compound  case  theory  remark  net energy change of the relaxed slab plus any departed species at rest, relative to the pristine slab and the free projectile [eV]
amorphous SiO2 with free OH at a surface density of 1.4 groups/nm²  one impact of a neutral 25 eV Kr atom, incident along the normal, aimed at a point 0.1 Å from the highest Si atom, on a line that passes 1.28 Å from O at the top and 1.96 Å from H 0.1 Å above the top, slab at 0 K  r2SCAN+rVV10 on r2SCAN geometries  not checked against measurements; one trajectory, not a mean; a learned potential made the glass  3.44